Computed values

At the HSE06 hybrid DFT level, trigonal Bi₂Ge₂Po₂Te₃ (P3m1, #156) shows a theoretical direct gap Eg^dir of 0.63 eV.
At the DFT (PBE) level, rhombohedral La₂Cu₂Br (R3̄m, #166) shows a mean atomic volume of 26.3 A^3/atom.
At the r2SCAN meta-GGA level, hexagonal SrSiTeO₆ (P6₃22, #182) shows a formation energy from the elements of -2.31 eV per atom.
At the DFT (PBE) level, monoclinic CrHf₂O₅ (C2/m, #12) shows a mean atomic volume of 13.9 A^3/atom.